Computed values

PBE run on arsenic(III) selenide (As2Se3), sulfur atom occupying a selenium lattice site (site 3 of 3) in a sheet, site fraction 1/18 finished: CBM depth below vacuum = 4.55 eV
HSE06+D3(BJ) run on ordered Mg0.25Zn0.75S0.75Se0.25 (0 1 0) [Cm], 9.7 Å thick film finished: CBM depth below vacuum = 3.04 eV
PBEsol run on wurtzite GaAs [P63mc], (10-10) surface, 10.4 Å film finished: CBM depth below vacuum = 3.96 eV; vs experiment: GaAs (cubic, F-43m): electron affinity 4.07 eV
LDA run on HfO2 [P42/nmc], (100) surface, 8.9 Å film finished: CBM depth below vacuum = 2.22 eV; vs experiment: HfO2 (phase not stated): electron affinity 2.7 eV